Task: estimate the DFT (PBEsol) result for SnZr2SiO8 (space group I-4m2, tetragonal).
Answer: effective mass of electrons 0.73 m_e

Q: What does r²SCAN+rVV10 give for Ga6In2TeSe7 (space group P3m1, trigonal)?
A: The effective mass of electrons is 0.12 m_e.

Q: What does GLLB-SC give for Ga2PAs (space group Pm, monoclinic) (remark: doubtful)?
A: The effective mass of electrons is 0.19 m_e.

Task: estimate the mBJ result for Mg3ZnGe2Si2N8 (space group P1).
Answer: effective mass of electrons 0.35 m_e

Task: estimate the DFT (PBEsol) result for Si5GeN8 (space group Pm) (-2.4% uniaxial strain along [010]).
Answer: effective mass of electrons 0.74 m_e

Q: What does DFT (PBEsol) give for NbTaZnO6 (space group P4_2nm, tetragonal)?
A: The effective mass of electrons is 1.04 m_e.

Task: estimate the optB88-vdW result for Zn3HgS3Se (space group P3m1, trigonal).
Answer: effective mass of electrons 0.09 m_e

Task: estimate the DFT (LDA) result for MoVTaO8 (space group P1, triclinic) (ordered P1 structure with 100% unlike-atom pairs) (remark: doubtful: the cell's symmetry or starting geometry may have kept it from a lower structure).
Answer: effective mass of electrons 0.76 m_e

Q: What does vdW-DF-cx give for ZrHfO4 (space group Pmmn, orthorhombic)?
A: The effective mass of electrons is 0.91 m_e.

Task: estimate the SCAN result for LuRbAsI (space group R3m, rhombohedral).
Answer: effective mass of electrons 0.78 m_e

Task: estimate the PBEsol+U result for NbTlO3 (space group Pbcm, orthorhombic).
Answer: effective mass of electrons 1.19 m_e

Q: What does DFT (PBEsol) give for Ga2O3 (space group Ia-3)?
A: The effective mass of electrons is 0.23 m_e.
When Ga2O3 (β, C2/m) is measured, the electron mass is 0.28 m_e.

Q: What does DFT (PBEsol) give for Mn3SSe2 (space group C2/m, monoclinic) (remark: doubtful)?
A: The effective mass of electrons is 0.77 m_e.

Task: estimate the DFT (PBE) result for AlYPAs (space group R3m, rhombohedral).
Answer: effective mass of electrons 0.59 m_e

Task: estimate the DFT (PBEsol) result for ZnMgSeTe (space group Pmm2, orthorhombic) (+1.5% biaxial strain parallel to (001)).
Answer: effective mass of electrons 0.13 m_e

Q: What does DFT (PBE) give for SnHfSrBaO6 (space group P4/n, tetragonal)?
A: The effective mass of electrons is 0.37 m_e.

Task: estimate the DFT (PBEsol) result for AlKO2 (space group Fd-3m, cubic).
Answer: effective mass of electrons 0.43 m_e

Task: estimate the DFT (PBEsol) result for InGaAl2SbAs3 (space group Amm2).
Answer: effective mass of electrons 0.06 m_e

Task: estimate the WC result for SnZrBa2O6 (space group P4/mmm, tetragonal).
Answer: effective mass of electrons 0.40 m_e

Task: estimate the DFT (PBE) result for anduoite (RuAs2) (+3% biaxial strain parallel to (001)).
Answer: effective mass of electrons 0.70 m_e

Task: estimate the DFT (r2SCAN) result for Ba2SrZr3O9 (space group P4/mmm).
Answer: effective mass of electrons 0.52 m_e

Task: estimate the DFT (PBEsol) result for TiHfMg4O8 (space group C2/m, monoclinic) (remark: doubtful).
Answer: effective mass of electrons 1.80 m_e

Task: estimate the DFT (PBEsol) result for SnGeSeS3 (space group P1, triclinic) (-1% [001] uniaxial strain).
Answer: effective mass of electrons 0.29 m_e

Q: What does revPBE+D3(BJ) give for Si3P4 (space group P6_3, hexagonal)?
A: The effective mass of electrons is 0.52 m_e.

Task: estimate the DFT (r2SCAN) result for TiZrSr2O6 (space group I4/m, tetragonal) (-2.25% [110] uniaxial strain) (remark: doubtful).
Answer: effective mass of electrons 0.82 m_e

Task: estimate the optB88-vdW result for GeSi13 (space group R3m, rhombohedral).
Answer: effective mass of electrons 0.27 m_e

Task: estimate the DFT (PBE) result for SnSrO3 (space group P4/mbm, tetragonal).
Answer: effective mass of electrons 0.27 m_e

Task: estimate the PBEsol+D3(BJ) result for Ge3Si3N8 (space group C2, monoclinic) (+1% strain along [100], no Poisson relaxation).
Answer: effective mass of electrons 0.37 m_e

Task: estimate the DFT (PBE) result for rock-salt AgCl (space group Fm-3m).
Answer: effective mass of electrons 0.27 m_e
In experiments on it, the electron mass is 0.43 m_e.

Task: estimate the DFT (PBE) result for Ti2ZrHfO8 (space group Cm, monoclinic) (+2.25% [010]/[100] shear strain) (remark: doubtful).
Answer: effective mass of electrons 1.98 m_e

Q: What does SCAN give for CdPbSTe (space group R3m, rhombohedral)?
A: The effective mass of electrons is 0.19 m_e.

Q: What does DFT (PBEsol) give for Th2PO2I (space group P4mm, tetragonal)?
A: The effective mass of electrons is 0.31 m_e.